tetragonal BaCuTe$_2$ (barium copper telluride) (P4/nmm) by DFT (LDA) → D$_{calc}$ 6.99 g cm⁻³, density of states at the Fermi level 0.12 per eV per atom
orthorhombic BaCrTe$_2$ (barium chromium telluride) (Cmcm) by r2SCAN+rVV10 → magnetization M 0.00 μ_B/atom
orthorhombic BaAu$_2$TiS$_4$ (barium gold titanium sulfide) (I222) by DFT (r2SCAN) → magnetization M 0.00 μ_B/atom
trigonal LiCeRh$_2$P$_2$ (lithium cerium rhodium phosphide) (P$\bar{3}$m1) by DFT (r2SCAN) → maximum local magnetic moment 0.71 μ_B, saturation magnetic polarisation J$_s$ 0.00 T, modulus of the electron spin polarization P(E$_F$) 0.0 %, energy by which FM order is favored over the best competing order -7 meV per magnetic atom
monoclinic ZrSeS$_2$ (Pm), temperature: 300, mass of: Se, mass: 32.1 by Boltzmann equation in r2SCAN+rVV10, with Se's mass set to 32.1 → coherence fraction κ$_C$/(κ$_P$ + κ$_C$) at 300 K from r2SCAN BTE calculations with one element's mass modified 4 %, Γ$_{4ph}$/Γ$_{total}$ of heat-carrying phonons at 300 K (r2SCAN, BTE, mass of one element changed) 15 %, κ-weighted median phonon MFP at 300 K with mass substitution on one element (Boltzmann transport, r2SCAN meta-GGA) 13.7 nm
monoclinic Hf$_7$O$_{10}$F$_8$ (Pc) by hybrid DFT (HSE06) → computed band gap 6.16 eV
BaZnPo2 (I4/mcm) by r2SCAN+rVV10 → magnetization M 0.00 μ_B/atom
rhombohedral potassium hexafluoroiodate (KIF$_6$) (R$\bar{3}$m) by vdW-DF3-opt2 → formation enthalpy -2.04 eV per atom
trigonal Sn$_2$As$_{12}$P$_7$ (P$\bar{3}$), wavelength: 633, thickness: 10 by DFT (r2SCAN) → minimum plasma frequency over polarization directions 2.13 eV, plasma frequency anisotropy ω$_p$,mid/ω$_p$,max along the principal axes 1, R at 633 nm 42 %, −Re(ε)/Im(ε) at a wavelength of 633 nm 0.00, lightness in CIE L*a*b* colour space 72, CIELAB red–green component -1
tetragonal Be$_4$BN (I4$_1$/amd) by DFT (r2SCAN) → V/N 7.1 Å³/atom
tetragonal Mg-Hg-Ga compound Mg$_5$Hg$_3$Ga$_2$ (P4/mmm) by r2SCAN, from the optical spectrum → intraband plasma frequency 9.22 eV
orthorhombic Rb$_2$ZrTe$_2$Se (Cmc2$_1$) by DFT (r2SCAN) → magnetization M 0.00 μ_B/atom